Computed values

At the r²SCAN level, intermetallic NbAl3 [I4/mmm, #139] (D0₂₂ structure, equibiaxial tension in (001), normal direction relaxed) shows a lowest vibrational frequency of a small supercell biaxially strained by 12% (rigid translations removed, imaginary shown as negative) of 1.48 THz.

According to r²SCAN, W [Pm-3n, #223] (A15 structure, (001)[110] shear, all other stress components relaxed) (remark: the structure may change to another form before the highest stress; past the first instability in r2SCAN) has a lowest phonon frequency at 38.5% shear strain (small-supercell wavevectors, translational modes excluded, negative if imaginary) of -1.59 THz.

According to r²SCAN, intermetallic Al3Sc [Pm-3m, #221] (L12-ordered, fully relaxed [221] tensile test) has a lowest normal-mode frequency of a small supercell at tensile strain ε = 15% (centre-of-mass translations omitted, negative for an unstable mode) of 0.84 THz.

At the r²SCAN level, intermetallic RhAl [Pm-3m, #221] (under uniaxial tension along [110], all other stress components relaxed) shows a lowest normal-mode frequency of a small supercell at tensile strain ε = 7.5% (centre-of-mass translations omitted, negative for an unstable mode) of 3.02 THz.

According to r²SCAN, the cobalt silicide CoSi [P213, #198] (B20 structure, (001)[110] slip system sheared, remaining stresses relaxed) has a lowest Γ-point optical mode frequency at a shear strain of 21% (imaginary frequencies given as negative) of 3.94 THz.

According to r²SCAN, the cadmium telluride CdTe [F-43m, #216] ((110)[1-10] shear loading, all other σ_ij = 0) has a lowest phonon frequency at 35% shear strain (small-supercell wavevectors, translational modes excluded, negative if imaginary) of 0.62 THz and a lowest phonon frequency at 45.5% shear strain (small-supercell wavevectors, translational modes excluded, negative if imaginary) of 0.16 THz.

At the r²SCAN level, intermetallic PtAl2 [Fm-3m, #225] (fluorite structure, uniaxial compression along [100], other stress components relaxed) (remark: past the first instability in r2SCAN) shows a lowest vibrational frequency of a small supercell strained 12% in compression (rigid translations removed, imaginary shown as negative) of 1.12 THz, a lowest vibrational frequency of a small supercell strained 20% in compression (rigid translations removed, imaginary shown as negative) of -2.80 THz and a lowest vibrational frequency of a small supercell strained 30% in compression (rigid translations removed, imaginary shown as negative) of -9.14 THz.

According to r²SCAN, the zirconium carbide ZrC [Fm-3m, #225] (under uniaxial tension along [111], all other stress components relaxed) has a lowest normal-mode frequency of a small supercell at tensile strain ε = 12.5% (centre-of-mass translations omitted, negative for an unstable mode) of 2.45 THz and a lowest normal-mode frequency of a small supercell at tensile strain ε = 15% (centre-of-mass translations omitted, negative for an unstable mode) of 1.31 THz.